Calculated properties

According to r2SCAN meta-GGA, Mn2Pd2Al [I4/mmm] has an enthalpy of formation of -0.6 eV per atom.
At the vdW-DF3-opt2 level, SnSe [I4/m] shows an enthalpy of formation of -0.3 eV per atom. In experiments on SnSe (SOL-B), the formation enthalpy is -22.6 kcal/mol (298 K).